Q: What does B3LYP-D3(BJ) saddle energies with OrbMol vibrations in transition-state theory give for GeH2(OMe)2, 200 °C?
A: The base-10 logarithm of the selectivity for oxide is 1.30.